ordered Hf0.5Zr0.5Ga (I-4m2), (001)-oriented surface, film thickness 10.1 Å
functional: optB88-vdW
remark: doubtful: it includes the strain energy of another functional's geometry
γ_surf: 1.66 J/m2

LiTlZnSe2 (C2/m), (010) surface, 6.2 Å film
functional: DFT (r2SCAN)
γ_surf: 0.38 J/m2

UPtGe (Imm2), (100) surface, 8.7 Å film
functional: PET-OMat-S (machine-learned potential)
γ_surf: 1.31 J/m2

rhombohedral trinickel diselenide, (0001)-oriented surface, film thickness 9.5 Å
functional: DFT (r2SCAN)
γ_surf: 1.31 J/m2

Fe2NiGa (F-43m), (110)-oriented surface, film thickness 8.0 Å
functional: DFT (r2SCAN)
γ_surf: 1.96 J/m2

Mn3Ni2 (P4/mmm), (001)-oriented surface, film thickness 7.6 Å
functional: r²SCAN+rVV10
remark: doubtful: it includes the strain energy of another functional's geometry
γ_surf: 3.41 J/m2

ordered NbNiGe0.5Si0.5 (Pmc21), (010)-oriented surface, film thickness 14.2 Å
functional: DFT (PBEsol)
γ_surf: 2.59 J/m2

Zn2InSb2 (P-3m1), (10-11)-oriented surface, film thickness 13.4 Å
functional: r²SCAN+SOC
remark: doubtful: it includes the strain energy of another functional's geometry
γ_surf: 0.33 J/m2